Computed values

| formula | symmetry | functional | spontaneous electric polarisation (Ps) [μC/cm2] |
|---|---|---|---|
| aluminum oxide hydroxide (AlO(OH)) | R3m | r2SCAN+rVV10, at 0 K, by one route | 39.4 |
| lithium tetrathioantimonate (Li3SbS4) | Pmn21 | rev-vdW-DF2, at 0 K, by one route | 58.0 |
| tungsten(VI) oxytetrabromide (WOBr4) | I4 | r2SCAN+D4, at 0 K, by one route | 20.5 |
| KLaGeSe4 | P21 | r2SCAN+rVV10, at 0 K, by one route | 8.6 |